Simulation summary

Formula, Case, Theory, Remark, Result
clean (100) surface of TiN, "reaction [C4H7O]* + Ru(chd)(CO)3 → [C4H7O]Ru(chd)(CO)2* + CO (Ru(chd)(CO)3 = tricarbonyl(1,3-cyclohexadiene)ruthenium) at a full inhibitor layer of butanal (bound by butanal → C4H7O* + ½ H2; 5.6 per nm²), less one molecule per cell,, 1.78 nm² cell, gas at 10 Pa", transition-state theory on optB88-vdW//r2SCAN+rVV10, not checked against measurements; its electronic state is in doubt; with estimated vibrations, "log10 of the net turnover frequency in s⁻¹ at 150 °C, neglecting competing reactions -24.3; log10 of the net turnover frequency in s⁻¹ at 250 °C, neglecting competing reactions -20.2; log10 of the net turnover frequency in s⁻¹ at 350 °C, neglecting competing reactions -17.4"
clean (110) facet of Mo, "reaction [C4H7O]* + Ru(tmm)(CO)3 → [C4H7O]Ru(tmm)(CO)2* + CO (Ru(tmm)(CO)3 = tricarbonyl(trimethylenemethane)ruthenium) at a full inhibitor layer of butanal (bound by butanal → C4H7O* + ½ H2; 5.9 per nm²), less one molecule per cell,, 1.54 nm² cell, gas at 10 Pa", transition-state theory on r2SCAN+rVV10, "not checked against measurements; from a constrained structure, not a true saddle; the final products' energy is unknown; with estimated vibrations", "log10 of the net turnover frequency in s⁻¹ at 150 °C, neglecting competing reactions -32.8; log10 of the net turnover frequency in s⁻¹ at 250 °C, neglecting competing reactions -27.1; log10 of the net turnover frequency in s⁻¹ at 350 °C, neglecting competing reactions -23.2"
a-SiO2 slab with 4.1 surface OH per nm², "reaction Mo(CO)6 → Mo(CO)5* + CO at a full inhibitor layer of butyltrihydroxysilane (bound by Si(nBu)(OH)3 + H* → SiC4H11O2* + H2O; 2.8 per nm²), 1.45 nm² cell, gas at 10 Pa", transition-state theory on r2SCAN+rVV10, "not checked against measurements; from a constrained structure, not a true saddle; one patch of a glass that a learned potential made; the slab has a lower form; with estimated vibrations", "log10 of the net turnover frequency in s⁻¹ at 150 °C, neglecting competing reactions -16.1; log10 of the net turnover frequency in s⁻¹ at 250 °C, neglecting competing reactions -12.8; log10 of the net turnover frequency in s⁻¹ at 350 °C, neglecting competing reactions -10.6"
a-Si3N4 with 4.3 NH2/nm² and 4.3 NH/nm², "reaction Ru(dmbd)(CO)3 → RuC9H10O3(NH2)* (in which the surface's Si-N bond parts, with what it took from the surface in brackets; Ru(dmbd)(CO)3 = tricarbonyl(2,3-dimethylbutadiene)ruthenium), 1.16 nm² cell, gas at 10 Pa", transition-state theory on HSE06-D3(BJ)//r2SCAN+rVV10, "r2SCAN+rVV10 missed its lab check on sticking probabilities; its edge-sharing tetrahedra may be unusually reactive; one patch of a glass that a learned potential made; the product can fall back, so it assumes a further step that takes 1 s; the slab has a lower form; with estimated vibrations", "log10 of the net turnover frequency in s⁻¹ at 150 °C, neglecting competing reactions -15.0; log10 of the net turnover frequency in s⁻¹ at 250 °C, neglecting competing reactions -12.8; log10 of the net turnover frequency in s⁻¹ at 350 °C, neglecting competing reactions -11.4; log10 of the net turnover frequency in s⁻¹ at 450 °C, neglecting competing reactions -11.6"
clean (0001) facet of Ru, "reaction [C4H9S]* + Ru(C6H6)(chd) → [C4H9S]Ru(C6H6)* + chd (Ru(C6H6)(chd) = (benzene)(1,3-cyclohexadiene)ruthenium) at a full inhibitor layer of butanethiol (bound by BuSH → C4H9S* + ½ H2; 5.7 per nm²), 1.57 nm² cell, gas at 10 Pa", transition-state theory on r2SCAN+rVV10, "not checked against measurements; from a constrained structure, not a true saddle; the final products' energy is unknown; with estimated vibrations", "log10 of the net turnover frequency in s⁻¹ at 150 °C, neglecting competing reactions -76.4; log10 of the net turnover frequency in s⁻¹ at 250 °C, neglecting competing reactions -62.1; log10 of the net turnover frequency in s⁻¹ at 350 °C, neglecting competing reactions -52.3"
amorphous HfO2 with 6.7 OH per nm², "reaction Hf(NEtMe)4 → HfC12H32N4(H)* (in which the surface's O-H bond parts, with what it took from the surface in brackets; Hf(NEtMe)4 = tetrakis(ethylmethylamido)hafnium) at a full inhibitor layer of acetic acid (bound by AcOH + OH* → C2H3O2* + H2O; 6.7 per nm²), less one molecule per cell,, 1.19 nm² cell, gas at 10 Pa", transition-state theory on rev-vdW-DF2//r2SCAN+rVV10, "not checked against measurements; crowded by its periodic images; one patch of a glass that a learned potential made; the product can fall back, so it assumes a further step that takes 1 s; with estimated vibrations", "log10 of the net turnover frequency in s⁻¹ at 150 °C, neglecting competing reactions -10.3; log10 of the net turnover frequency in s⁻¹ at 250 °C, neglecting competing reactions -9.6; log10 of the net turnover frequency in s⁻¹ at 350 °C, neglecting competing reactions -9.8"
Si(100)-(2×1):H with one H per dimer atom, "reaction AcOH → C2H4O2* (in which the surface's Si-Si bond parts; AcOH = acetic acid), 1.18 nm² cell, gas at 10 Pa", transition-state theory on HSE06-D3(BJ)//r2SCAN+rVV10, r2SCAN+rVV10 missed its lab check on sticking probabilities; with estimated vibrations, "log10 of the net turnover frequency in s⁻¹ at 150 °C, neglecting competing reactions -14.8; log10 of the net turnover frequency in s⁻¹ at 250 °C, neglecting competing reactions -11.9; log10 of the net turnover frequency in s⁻¹ at 350 °C, neglecting competing reactions -10.0; log10 of the net turnover frequency in s⁻¹ at 450 °C, neglecting competing reactions -9.1"
clean (110) facet of W, "reaction [C4H10O3Si]H* + HfCl4 → [C4H10O3Si]HfCl3* + HCl at a full inhibitor layer of butyltrihydroxysilane (bound by Si(nBu)(OH)3 → SiC4H11O3* + ½ H2; 5.4 per nm²), less one molecule per cell,, 1.48 nm² cell, gas at 10 Pa", transition-state theory on optB88-vdW//r2SCAN+rVV10, "not checked against measurements; from a constrained structure, not a true saddle; the reference layer relaxed to a lower form; the separated products may be too high; with estimated vibrations", "log10 of the net turnover frequency in s⁻¹ at 150 °C, neglecting competing reactions -3.2; log10 of the net turnover frequency in s⁻¹ at 250 °C, neglecting competing reactions -2.8; log10 of the net turnover frequency in s⁻¹ at 350 °C, neglecting competing reactions -2.6"
bare C54-TiSi2(001), "reaction EtOH → C2H5O* + H* (by C-H scission, with further changes of bonds; EtOH = ethanol), 1.57 nm² cell, gas at 10 Pa", transition-state theory on optB88-vdW//r2SCAN+rVV10, r2SCAN+rVV10 missed its lab check on sticking probabilities; assumes that the H is carried off; other bonds change too; the slab has a lower form; with estimated vibrations, "log10 of the net turnover frequency in s⁻¹ at 150 °C, neglecting competing reactions -1.2; log10 of the net turnover frequency in s⁻¹ at 250 °C, neglecting competing reactions 0.3; log10 of the net turnover frequency in s⁻¹ at 350 °C, neglecting competing reactions 0.4; log10 of the net turnover frequency in s⁻¹ at 450 °C, neglecting competing reactions 0.5"
bare Cu(111), "reaction Si2Cl6 → Si(SiCl3)Cl2* + Cl* at a full inhibitor layer of butanethiol (bound by BuSH → C4H9S* + ½ H2; 6.1 per nm²), less one molecule per cell,, 1.48 nm² cell, gas at 10 Pa", transition-state theory on r2SCAN+rVV10, "not checked against measurements; a product has no bond to the surface, and might desorb; the product can fall back, so it assumes a further step that takes 1 s; with estimated vibrations", "log10 of the net turnover frequency in s⁻¹ at 250 °C, neglecting competing reactions -15.7; log10 of the net turnover frequency in s⁻¹ at 400 °C, neglecting competing reactions -15.0; log10 of the net turnover frequency in s⁻¹ at 550 °C, neglecting competing reactions -14.5"
a-Al2O3 slab with 7.2 surface OH per nm², "reaction O-H* + AlMe2(OiPr) → O-AlMe2* + iPrOH (AlMe2(OiPr) = isopropoxodimethylaluminium) at a full inhibitor layer of (dimethylamino)trimethylsilane (bound by SiMe3(NMe2) + H* → SiC3H9* + C2H7N; 2.7 per nm²), less one molecule per cell,, 1.11 nm² cell, gas at 10 Pa", transition-state theory on rev-vdW-DF2//r2SCAN+rVV10, not checked against measurements; one patch of a glass that a learned potential made; the slab has a lower form; with estimated vibrations, "log10 of the net turnover frequency in s⁻¹ at 150 °C, neglecting competing reactions 4.4; log10 of the net turnover frequency in s⁻¹ at 250 °C, neglecting competing reactions 4.3; log10 of the net turnover frequency in s⁻¹ at 350 °C, neglecting competing reactions 4.3"
Cu2O(100) with 5.6 bridging OH per 100 Å² (model for the native oxide on copper), "reaction butanal → butanal* (bound by its C and its O), 1.43 nm² cell, gas at 10 Pa", transition-state theory on r2SCAN+rVV10, "this method missed its lab check on sticking probabilities; the product can fall back, so it assumes a further step that takes 1 s", "log10 of the net turnover frequency in s⁻¹ at 150 °C, neglecting competing reactions -4.5; log10 of the net turnover frequency in s⁻¹ at 250 °C, neglecting competing reactions -6.4; log10 of the net turnover frequency in s⁻¹ at 350 °C, neglecting competing reactions -7.7; log10 of the net turnover frequency in s⁻¹ at 450 °C, neglecting competing reactions -8.6"